[PBEsol] NbRu2Cu3Al2 (P3m1): volume = 14.0 A^3/atom
[PBEsol] MgPbSnTe3 (No. 156): volume = 30.2 A^3/atom
[HSE06] K2NaTa3O9 (No. 164), (0001) in-plane biaxial strain of -0.8%: volume = 12.4 A^3/atom
[PBEsol] pyrochlore Y2Zr2O7, under uniaxial strain of +2.4% in the [001] direction: volume = 13.1 A^3/atom
[SevenNet-l3i5 (machine-learned potential)] GeSiO4 (No. 65): volume = 8.8 A^3/atom
[r²SCAN+rVV10] TaWRuNi5 (No. 38): volume = 12.1 A^3/atom
[PBEsol] LuAlH6 (R-3m): volume = 7.8 A^3/atom
[PBEsol] Ba2Zn7Ga (No. 115): volume = 21.2 A^3/atom